DFT results

According to DFT-r2SCAN, cubic Zr-Au-Bi compound Zr<sub>6</sub>AuBi (Pm-3) has a colour CIELAB (L*) of 83, a colour CIELAB (a*) of 6, a colour CIELAB (b*) of 5 and a colour CIELAB (C*) of 8.
According to DFT-r2SCAN, orthorhombic Hf-Fe-Pt compound Hf<sub>6</sub>FePt<sub>2</sub> (Amm2) has a colour CIELAB (L*) of 78, a colour CIELAB (a*) of 1, a colour CIELAB (b*) of 1 and a colour CIELAB (C*) of 1.
At the DFT-r2SCAN level, monoclinic BaNi<sub>3</sub>As<sub>2</sub> (barium nickel arsenide) (C2/m) shows a colour CIELAB (L*) of 73, a colour CIELAB (a*) of -1, a colour CIELAB (b*) of 7 and a colour CIELAB (C*) of 7.
According to DFT-r2SCAN, YZr2Sn (Cmcm) has a colour CIELAB (L*) of 78, a colour CIELAB (a*) of -4, a colour CIELAB (b*) of 4 and a colour CIELAB (C*) of 5.
According to DFT-r2SCAN, tetragonal La-Rh-Tl compound La<sub>2</sub>RhTl<sub>8</sub> (P4/mmm) has a colour CIELAB (L*) of 84, a colour CIELAB (a*) of 1, a colour CIELAB (b*) of 7 and a colour CIELAB (C*) of 7.
At the DFT-r2SCAN level, tetragonal YFe<sub>2</sub>Al<sub>2</sub>B (yttrium iron aluminum boride) (P4/mmm) shows a colour CIELAB (L*) of 71, a colour CIELAB (a*) of -1, a colour CIELAB (b*) of 3 and a colour CIELAB (C*) of 4.
According to DFT-r2SCAN, trigonal Hf<sub>6</sub>N (hafnium nitride) (P-31c) has a colour CIELAB (L*) of 76, a colour CIELAB (a*) of 0.00, a colour CIELAB (b*) of -2 and a colour CIELAB (C*) of 2.
At the DFT-r2SCAN level, monoclinic RhSi (rhodium silicide) (P2<sub>1</sub>/c) shows a colour CIELAB (L*) of 75, a colour CIELAB (a*) of 1, a colour CIELAB (b*) of 2 and a colour CIELAB (C*) of 2.